| Crystal | Symmetry | Case | Theory | Result |
|---|---|---|---|---|
| TaFeSi2 | Immm | (001) surface | RPBE | adsorption energy of CO by RPBE -2.183 eV |
| CaAu(111) slab | #63 | - | DFT (r2SCAN) | work function 3.1 eV |
| In28Ga3AsO48 | P-1 | - | DFT (r2SCAN) | density 6.93 g/cm³; energy above competing phases 33 meV/atom; cohesive energy 4.51 eV/atom |
| VFe | #221 | - | DFT (r2SCAN) | elongation of the equilibrium shape 1; flatness of the equilibrium shape 1; mean surface energy of the equilibrium shape 2.514 J/m²; formation energy of a 5 nm particle 0.194 eV per atom; sphericity of the equilibrium shape 0.96 |